Calculated properties

Task: estimate the r2SCAN+rVV10 result for dolomite-type BaTi(BO3)2 (R-3).
Answer: shear modulus 49 GPa and elastic modulus 129 GPa

Q: What does PBE give for CuAlI4 (P-42c)?
A: The calculated density is 4.19 g/cm³, the E_compound − E_competing phases is -17 meV/atom and the energy of cohesion is 2.55 eV/atom.